Simulation summary

Compound & Case & Functional & Remark & Adsorption energy (negative if bound) [eV] \\
\hline
N₂H₄ on α-cristobalite SiO₂(101) with 4.9 single silanols per nm² & intact molecule, surface coverage 0.61 nm^-2 & RPBE-D3//r2SCAN+rVV10 & the same calculation in r2SCAN+rVV10 missed its lab check & -0.82 \\